LiSr<sub>2</sub>AlO<sub>4</sub> in P2<sub>1</sub>/m was studied in DFT-PBE, where its formation energy equals -2.72 eV/atom.